We ran r2SCAN ΔSCF on r2SCAN+rVV10 geometries on a surface O atom (bonded to 2 Hf, and to Si of the adsorbate; accepting an H bond from O; 0.3 Å below the adsorbate-free surface's top heavy atom) beside intact adsorbed SiF4 on aminated (001) surface of monoclinic HfO2 with 3.8 bridging NH2 and 3.8 bridging OH groups per nm² (at a coverage of 0.95/nm²) (remark: its lab check passed, but had no case like this; the surface is metastable, as it has a lower form) and found that its O 1s binding energy (referenced to the vacuum level of the adsorbate-free surface, calibrated to one measured line) is 535.76 eV, its O 1s binding energy shift relative to the substrate peak is 1.05 eV, its initial-state O 1s chemical shift referenced to the substrate signal is 0.37 eV and its final-state component of the O 1s CLS (referenced to the substrate line) is 0.68 eV.

We ran PBEsol ΔSCF on r2SCAN+rVV10 geometries on a surface O atom (bonded to 3 Al, and to C of the adsorbate; level with the adsorbate-free surface's top heavy atom) beside intact adsorbed C2H2 on clean (0001) face of Al2O3 in the alpha phase (at a coverage of 0.73/nm²) and found that its O 1s binding energy (referenced to the vacuum level of the adsorbate-free surface, calibrated to one measured line) is 537.19 eV and its O 1s binding energy shift relative to the substrate peak is 1.72 eV.

When an O atom (in a molecule with no bond to the surface; bonded to 2 H; accepting an H bond from O, donating 2 H bonds to O) of intact adsorbed H2O on α-cristobalite SiO2(101) with 2.4 OSiMe3 and 2.4 OH per nm² (coverage 0.61 per nm²) is calculated with HSE06 ΔSCF on r2SCAN+rVV10 geometries (remark: its lab check passed, but had no case like this; one of several forms of this termination), the O 1s binding energy (referenced to the vacuum level of the adsorbate-free surface, calibrated to one measured line) is 537.69 eV and the O 1s binding energy shift relative to the substrate peak is 0.46 eV.

We ran HSE06 ΔSCF on r2SCAN+rVV10 geometries on a surface O atom (bonded to 3 La, and to Si of the adsorbate; 0.5 Å above the adsorbate-free surface's top heavy atom) beside reacted SiHMe3 (split into C3H9Si (on O) and H (on La)) on clean hexagonal La2O3(0001) (at a coverage of 0.83/nm²) (remark: its lab check passed, but had no case like this; other products may be lower; a little less sure, as it converged slowly) and found that its O 1s binding energy (referenced to the vacuum level of the adsorbate-free surface, calibrated to one measured line) is 535.11 eV.

We ran PBEsol ΔSCF on r2SCAN+rVV10 geometries on a surface O atom (bonded to 3 Zn, and to In of the adsorbate; 0.1 Å below the adsorbate-free surface's top heavy atom) beside the adsorbed product of the step O-H* + In(acac)3 → O-In(acac)2* + Hacac on hydroxylated (0001) slab of wurtzite ZnO (bridging OH: 5.6 nm⁻²) (at a coverage of 0.92/nm²) (remark: its lab check passed, but had no case like this; the slab has an unscreened polarization field; the slab's own field lowers the top's lines by roughly 0.2 eV against the substrate's; the product may have lower forms) and found that its O 1s binding energy (referenced to the vacuum level of the adsorbate-free surface, calibrated to one measured line) is 532.83 eV and its O 1s binding energy shift relative to the substrate peak is -0.70 eV.